DFT results

With rev-vdW-DF2, we obtain for N atom on ethylbenzene-precovered Mo(110), 1.7 PhEt per nm² (1.75 nm² cell, PhEt: ethylbenzene) (remark: this method missed its lab check on clean surfaces; the search may have missed a lower arrangement of the layer; the clean surface's cell may differ in width) a ΔΔE_ads vs. clean surface (positive = weaker binding) of -0.09 eV.